Computed values

We ran r2SCAN on CsCaCo4P4 (P4/mmm) and found that its shear modulus G is 38 GPa and its tensile modulus is 96 GPa.